Simulation summary

Calculations on Cs2Li2O4Th (space group C2/m) with DFT-LDA yield a volume of 16.4 Å³/atom.